crystal	space group	system	method	remark	result
Ta$_{3}$Cr	Fm-3m	-	AM05	-	density of states within about 0.4 eV of the Fermi level 1.229 states/eV per atom
Sc$_{2}$V$_{2}$GeSi	P4mm	As$_{\mathrm{Ge}}$ defect, 1 in 4	GGA-PBEsol	-	density of states within about 0.4 eV of the Fermi level 0.832 states/eV per atom; spin polarisation near the Fermi level -0.63 %; net spin moment of the cell 2.112 μB; largest spin moment on one atom 0.121 μB
Ta4MoSe10	Cm	Bi substituting for Ta (site 3 of 4), 1 in 12	r2SCAN meta-GGA	-	density of states within about 0.4 eV of the Fermi level 0.474 states/eV per atom
WPd$_{7}$	I4/mmm	Cu$_{\mathrm{Pd}}$ defect (next to 8 Pd and 4 W), 7.14% Cu	HSE06 hybrid DFT	-	density of states within about 0.4 eV of the Fermi level 0.584 states/eV per atom
MoPt3Pd3	P63/m	-	vdW-DF3-opt2	-	density of states within about 0.4 eV of the Fermi level 0.919 states/eV per atom
Fe$_{2}$Pt$_{9}$Ag	P4/mmm	neutral Vac$_{\mathrm{Ag}}$ defect, 48-atom cell	GGA-PBEsol	-	density of states within about 0.4 eV of the Fermi level 0.942 states/eV per atom; spin polarisation near the Fermi level -19.03 %; largest spin moment on one atom 3.289 μB
Sr6In2NF	Fm-3m	-	rev-vdW-DF2	doubtful	density of states within about 0.4 eV of the Fermi level 0.642 states/eV per atom
Cr3Si-type Mo$_{3}$Sn	-	La$_{\mathrm{Mo}}$ defect, 16.7% La	HSEsol	-	density of states within about 0.4 eV of the Fermi level 0.530 states/eV per atom